In the lab, PdCu3 (Fm-3m) shows a band gap of 0 eV (a metal, no gap). SG4 predicts that PdCu3 (Cmcm) has a calculated E_g of 0.0 eV. HISS predicts that Ti3C2Sn MAX phase has a calculated E_g of 0.0 eV. r²SCAN+D3(BJ) predicts that dehydroxylated pyrophyllite (Al2Si4O11) (P-1) has a calculated E_g of 5.0 eV. evGW0@r²SCAN predicts that Sn3GeO8 (P-4m2) ((110) in-plane biaxial strain of +2%) has a calculated E_g of 3.0 eV.